Compound, Symmetry, Case, Functional, Remark, Specific surface energy [J m⁻²]
Rh4 Sb1 Zn3 (100) surface, #139, 4.3-Å-thick slab, HSE06, doubtful: it includes the strain energy of another functional's geometry, 1.67
ordered Ga2Se1.5Te1.5 (010) surface, #8, 8.1-Å-thick slab, PBEsol, -, 0.35
Ba2 N1 (11-20) surface, #166, 3.9-Å-thick slab, PBEsol, -, 0.23
As2 Ga1 Y6 (10-10) surface, #189, 20.3-Å-thick slab, PET-MAD-S 1.6 (machine-learned potential), -, 0.82
Au1 In2 Pd8 (001) surface, #12, 18.1-Å-thick slab, PBEsol, -, 1.63
Al2 As3 Ga1 (10-10) surface, #186, 3.5-Å-thick slab, PET-OMat-S (machine-learned potential), -, 0.48
N1 Nb1 Ta1 (010) surface, #11, 9.3-Å-thick slab, r2SCAN, -, 2.80
Sc5ZrRh4, P4/mmm, "(110) surface, 4.5 Å film", PET-OMat-S (machine-learned potential), -, 1.32
In1 O3 Y1 (001) surface, #62, 10.9-Å-thick slab, r2SCAN, -, 1.48
Co1 Ni2 Pt1 (100) surface, #119, 7.2-Å-thick slab, HSE06, doubtful: it includes the strain energy of another functional's geometry, 1.69
Cr3 V5 (110) surface, #123, 4.1-Å-thick slab, r2SCAN, -, 3.04
laurionite-type SrHOI (010) surface, -, 10.5-Å-thick slab, r²SCAN+D3(BJ), -, 0.60
FrMnBr3, P63/mmc, "(10-10) surface, 19.8 Å film", HSE12s, not the ground state; doubtful: it includes the strain energy of another functional's geometry, 0.08
Ag2 Ge1 S1 Se2 (010) surface, #36, 3.6-Å-thick slab, HSE06, -, 0.17
Co2 Cu3 Zr3 (10-10) surface, #189, 5.7-Å-thick slab, MACE-MPA-0 (machine-learned potential), -, 2.10
Si2 Ta2 V1 (100) surface, #127, 9.7-Å-thick slab, PET-OMat-S (machine-learned potential), -, 2.52
antifluorite Li2S, Fm-3m, "(110) surface, 16.1 Å film", LDA (VWN), doubtful: it includes the strain energy of another functional's geometry, 0.63
Bi2 Ni1 (001) surface, #205, 9.7-Å-thick slab, r2SCAN, -, 0.36
Ge3 Mg1 Sr1 (001) surface, #63, 8.1-Å-thick slab, optB88-vdW, doubtful: it includes the strain energy of another functional's geometry, 0.78
Mg3 O8 V2 (0001) surface, #166, 4.6-Å-thick slab, LDA, doubtful: it includes the strain energy of another functional's geometry, 2.20
ordered W0.625Mo0.375 (110) surface, #123, 11.1-Å-thick slab, EAM (force field), -, 2.42
Br6 Se1 Tl2 (101) surface, #87, 11.8-Å-thick slab, HSE06, -, 0.03
Ba1 Ga1 Pt1 (100) surface, #129, 6.9-Å-thick slab, HSE12s, doubtful: it includes the strain energy of another functional's geometry, 0.62
MgYGe, I4/mmm, "(001) surface, 15.1 Å film", PBEsol, -, 0.98